Q: What does rev-vdW-DF2 give for N2 adsorbed on Mo(110) already carrying 7.1 NH adsorbates per square nanometre (in-plane cell area 1.12 nm²) (remark: this method missed its lab check on clean surfaces; the layer has a lower arrangement that the search missed; the search may have missed a lower arrangement of the layer)?
A: The E_ads (negative if bound) is -1.11 eV and the change in E_ads with respect to the pristine surface (positive = less strongly bound) is 0.50 eV.

Q: What does RPBE-D3//r2SCAN+rVV10 give for the H2S + chlorinated monoclinic HfO2(-111) system with 2.3 terminal and 6.9 bridging Cl per nm² (associative (non-dissociative) adsorption at 0.76 nm⁻²) (remark: not checked against measurements)?
A: The adsorption energy E_ads (negative = exothermic) is -0.24 eV.

Q: What does RPBE-D3//r2SCAN+rVV10 give for pyrrole adsorbed on bare Ge(100), with buckled dimers (p(2×2)) (associative (non-dissociative) adsorption at 0.78 nm⁻²) (remark: the same calculation in r2SCAN+rVV10 missed its lab check)?
A: The adsorption energy E_ads (negative = exothermic) is -0.72 eV.

Task: estimate the optB88-vdW//rev-vdW-DF2 result for incoming F atom adsorbed on Ru(0001) with 3.9 CO per nm² already on the surface (in-plane cell area 1.02 nm²) (remark: the same calculation in rev-vdW-DF2 missed its lab check on clean surfaces).
Answer: E_ads (negative if bound) -4.30 eV and change in E_ads with respect to the pristine surface (positive = less strongly bound) -0.05 eV

Task: estimate the r2SCAN+rVV10 result for H2Se/α-cristobalite SiO2(101), surface groups: 2.4 OSiMe3 nm⁻² + 2.4 OH nm⁻² (associative (non-dissociative) adsorption at 0.61 nm⁻²) (remark: not checked against measurements; one of several forms of this termination).
Answer: adsorption energy E_ads (negative = exothermic) -0.44 eV

Q: What does HSE06-D3//r2SCAN+rVV10 give for hexafluoroacetylacetone (enol) adsorbed on β-Si3N4(0001) with 6.0 F and 6.0 NH per nm² (coverage 0.67 per nm², intact) (remark: not checked against measurements)?
A: The adsorption energy E_ads (negative = exothermic) is -0.51 eV.

Q: What does r2SCAN+rVV10 give for CO adsorbed on OH-terminated amorphous Al2O3 (7.2 OH nm⁻²) (associative (non-dissociative) adsorption at 0.90 nm⁻²) (remark: not checked against measurements; one small patch, and a learned potential made the glass; the surface is metastable, as it has a lower form)?
A: The adsorption energy E_ads (negative = exothermic) is -0.40 eV.

Q: What does rev-vdW-DF2 give for AlH2(CH3) adsorbed on the Al/Co-terminated CoAl(110) surface (remark: this method missed its lab check)?
A: The E_ads (negative if bound) is -3.70 eV and the formation energy with Al(s), CH4(g) and H2(g) as reference states is -2.11 eV.